First-principles data

formula, space group, system, method, average DOS within approximately ±0.4 eV of the Fermi level [states/eV per atom]
cubic V3Mn, Pm-3n, "neutral vacancy on the Mn sublattice (v_{Mn}), 32-atom cell", DFT (PBEsol), 1.111